Within HSE06, an O vacancy near the interface of amorphous HfO2 on amorphous SiO2 (1.5 Å into the amorphous SiO2 from interface 1) (remark: one site in one model; a metastable level; this method missed its lab check) is found to have a trap energy E_T − E_V for the +2/+1 transition, with respect to the a-HfO₂ valence band of 3.89 eV and a trap energy E_T − E_V for the +1/0 transition, with respect to the a-HfO₂ valence band of 2.96 eV.